Crystal; System; Theory; Remark; a_iso(²⁷Al) [MHz]; ²⁷Al dipolar hyperfine coupling b (A_∥ = a_iso + 2b) [MHz]
wurtzite aluminum nitride; substitutional ruthenium on the aluminum site, charge +2, spin 1/2, about Cs symmetry, nucleus: Al with 4 N at 1.87 to 1.96 Å, 3.2 Å from the atom with the most spin; HSE06; the isotropic part lacks core polarization; 4.82; 2.46